DFT results

crystal & symmetry & functional & remark & magnetization M [μB/atom] \\
\hline
Ni$_{14}$In$_{7}$WTe$_{14}$ & P6$_{3}$/m, no. 176 & r2SCAN+rVV10 & - & 0.00 \\
Zr$_{2}$SiO$_{6}$ & I4$_{1}$/a, no. 88 & DFT-r2SCAN & - & 0.00 \\
Zn$_{8}$Ti$_{12}$N$_{9}$ & P$\bar{1}$, no. 2 & DFT-r2SCAN & - & 0.00 \\
aluminum oxide & Pna2$_{1}$, no. 33 & DFT-HSE06 & - & 0.00 \\
Nb2O5 & P42/m & DFT-r2SCAN & - & 0.00 \\
ZnFe$_{2}$(SeO$_{4}$)$_{4}$ & P$\bar{1}$, no. 2 & r2SCAN+U & the magnetic order is undecided & 0.00 \\
Zn$_{3}$BeTe$_{4}$ & P2$_{1}$/m, no. 11 & r2SCAN+rVV10 & - & 0.00 \\
RbGaTe$_{2}$ & I$\bar{4}$2d, no. 122 & r2SCAN+rVV10 & - & 0.00 \\
SrPtO$_{3}$ & R$\bar{3}$, no. 148 & DFT-r2SCAN & - & 0.00 \\
Sr$_{26}$SiO$_{27}$ & R3m, no. 160 & DFT-r2SCAN & - & 0.00 \\
LiBiCl$_{4}$ & P2$_{1}$/c, no. 14 & DFT-r2SCAN & - & 0.00 \\
GdHg$_{8}$P$_{15}$ & P1, no. 1 & r2SCAN+rVV10 & the magnetic order is undecided & 0.29 \\
Cs2BaTa2O7 & I4/mmm & r2SCAN+rVV10 & - & 0.00 \\
PdGe$_{23}$N$_{32}$ & R$\bar{3}$m, no. 166 & r2SCANh & - & 0.00 \\
Li$_{12}$Ag$_{12}$Cu$_{10}$Se$_{3}$I$_{32}$ & P3, no. 143 & r2SCAN+rVV10 & the magnetic order is undecided & 0.03 \\
Mg$_{2}$RhGa & Fm$\bar{3}$m, no. 225 & r2SCAN+rVV10 & - & 0.00 \\